Simulation summary

When rhombohedral ZnMgO2 (R-3m, no. 166) (uniaxially strained by -2.25% along [0001]) is calculated with PBE+U+D3(BJ)-ATM, the energy relative to the unstrained cell is 4.227 meV/atom and the uniaxial stress, positive in tension is -6.118 GPa.
We ran MACE-MPA-0 (machine-learned potential) on zinc-blende AlAs (-3% (001) biaxial strain) and found that its energy relative to the unstrained cell is 13.18 meV/atom and its mean in-plane stress, positive in tension is -3.015 GPa.
We ran DFT (PBEsol) on orthorhombic WNbSi4 (Amm2, no. 38) (-1.2% (010) biaxial strain) (remark: doubtful) and found that its energy relative to the unstrained cell is 4.183 meV/atom.
We ran DFT (PBEsol) on ZrTa4W3C8 (R3m) (-0.8% biaxial strain in the (0001) plane) (remark: doubtful) and found that its energy relative to the unstrained cell is 2.261 meV/atom.
We ran DFT (PBEsol) on tetragonal PbSnS2 (P4/mmm, no. 123) (+1.5% shear deformation between [110] and [001]) and found that its energy relative to the unstrained cell is 0.330 meV/atom and its shear stress is 0.287 GPa.
When tetragonal V4SrCs2O12 (P4/mmm, no. 123) (+3% [001] uniaxial strain, lateral dimensions fixed) is calculated with MACE-MPA-0+D3(BJ) (machine-learned potential), the energy relative to the unstrained cell is 3.929 meV/atom and the uniaxial stress, positive in tension is 2.115 GPa.
When CoAgCu2 (C2/m) (+3% biaxial strain in the (001) plane) is calculated with MACE-MPA-0 (machine-learned potential), the energy relative to the unstrained cell is 11.09 meV/atom and the mean in-plane stress, positive in tension is 4.090 GPa.
When trigonal AlGaAsSb (P3m1, no. 156) (+1% (0001) biaxial strain) is calculated with PBE+D4, the energy relative to the unstrained cell is 2.120 meV/atom and the mean in-plane stress, positive in tension is 1.369 GPa.